First-principles data

Within r²SCAN, SbSnZr (space group Fddd) is found to have an interband part of Im ε(ω) at a photon energy of 0.5 eV of 37, an interband part of Im ε(ω) at a photon energy of 0.75 eV of 34, an interband part of Im ε(ω) at a photon energy of 1 eV of 36, an interband part of Im ε(ω) at a photon energy of 1.25 eV of 29, an interband part of Im ε(ω) at a photon energy of 1.5 eV of 25 and an interband part of Im ε(ω) at a photon energy of 2 eV of 24.
Within r²SCAN, BIn₂Pt₂Rh₄ (space group I4/mmm) is found to have an interband part of Im ε(ω) at a photon energy of 3 eV of 12 and an interband part of Im ε(ω) at a photon energy of 5 eV of 7.8.
Within r²SCAN, Mo₂Ta₃W₃ (space group Immm) is found to have an interband part of Im ε(ω) at a photon energy of 0.5 eV of 53, an interband part of Im ε(ω) at a photon energy of 0.75 eV of 43, an interband part of Im ε(ω) at a photon energy of 1 eV of 31, an interband part of Im ε(ω) at a photon energy of 1.25 eV of 30, an interband part of Im ε(ω) at a photon energy of 1.5 eV of 30 and an interband part of Im ε(ω) at a photon energy of 2 eV of 24.
Within r2SCAN+rVV10, AgInTe₃Ti (space group P2₁/m) is found to have an interband part of Im ε(ω) at a photon energy of 3 eV of 14 and an interband part of Im ε(ω) at a photon energy of 5 eV of 8.2.